clean GaP(110) surface, recoil ejection of P from the surface, P atom 2.13 Å below the topmost atom, with 4 P-Ga bonds to the surface, 11.29 eV recoil along the outward surface normal, 1.25 nm² cell, 0 K, single trajectory; r²SCAN molecular dynamics; kinetic energy of P along the surface normal at t = 65.72 fs 2.43 eV; kinetic energy of P along the surface normal at t = 77.92 fs 1.79 eV; kinetic energy of P along the surface normal at t = 96.17 fs 1.10 eV; kinetic energy of P along the surface normal at t = 115.81 fs 0.93 eV; kinetic energy of P along the surface normal at t = 135.89 fs 0.89 eV